crystal & symmetry & functional & lattice parameter a [Å] & b lattice parameter [Å] & c [Å] \\
\hline
SrLaFe$_{3}$O$_{7}$ & Cmm2, No. 35 & PBE+U & 11.57 & 11.62 & 5.435 \\